Simulation summary

Compound; Symmetry; System; Functional; Remark; Result
ScAgTiSe4; Imma; at the lattice parameters of ScAgZrSe4; r²SCAN; -; "mean distance to the nearest neighbour 2.635 Å; mean distance from the Ti site to its 6 nearest neighbours 2.630 Å"
Mg4La2NdPd4; Immm; at the lattice parameters of Mg4La2NdAg4; GGA-PBEsol; -; "mean distance to the nearest neighbour 2.921 Å; mean distance from the Pd site to its 9 nearest neighbours 3.042 Å"
SrPb5Se6; C2/m; at the lattice parameters of SrCa5Se6; HSE; -; "mean distance to the nearest neighbour 2.998 Å; mean distance from the Pb site to its 6 nearest neighbours 3.000 Å"
VSnSe4; C2/m; on the lattice of VPtSe4; rev-vdW-DF2; -; "mean distance to the nearest neighbour 2.513 Å; mean distance from the Sn site to its 6 nearest neighbours 2.685 Å"
Sr3Ag2Zn2Sb4; P-3m1; +4.5% shear strain between [1-100] and [0001]; r²SCAN; -; "mean distance to the nearest neighbour 2.918 Å; shortest distance from Sr to its first shell of neighbours 3.373 Å; longest distance from Sr to its first shell of neighbours 3.852 Å"
BaCrO4; I41/a; uniaxial ε_[100] = -1.5%, ε⊥ = 0; r²SCAN; -; "mean distance to the nearest neighbour 1.837 Å; shortest distance from Cr to its first shell of neighbours 1.654 Å; longest distance from Cr to its first shell of neighbours 1.656 Å"
Sn2As2Se5; P-3m1; shear strain of +1.5% between the [1-100] and [0001] directions; HSE06+D3; -; "mean distance to the nearest neighbour 2.748 Å; shortest distance from Sn to its first shell of neighbours 2.905 Å; longest distance from Sn to its first shell of neighbours 2.950 Å"
TaNbNiAl; F-43m; at the lattice parameters of TaMoNiAl; r²SCAN; -; "mean distance to the nearest neighbour 2.672 Å; mean distance from the Nb site to its 8 nearest neighbours 2.672 Å"
CrGa; Fd-3m; at the lattice parameters of CrAl; r²SCAN; -; "mean distance to the nearest neighbour 2.615 Å; mean distance from the Ga site to its 8 nearest neighbours 2.615 Å"
HfSn2Se6; -; sheet; r²SCAN; -; "mean distance to the nearest neighbour 2.694 Å; height between the outermost atoms 3.152 Å; lattice constant a 3.808 Å; lattice constant b 19.94 Å; mean distance from the Se site to its 3 nearest neighbours 2.707 Å"
Nb2IrCo; R-3m; -; GGA-PBEsol; doubtful; mean distance to the nearest neighbour 2.692 Å
Hf4Se7Te; P3m1; at the lattice parameters of Pt4Se7Te; r2SCAN+D3(BJ); -; "mean distance to the nearest neighbour 2.618 Å; mean distance from the Hf site to its 6 nearest neighbours 2.627 Å"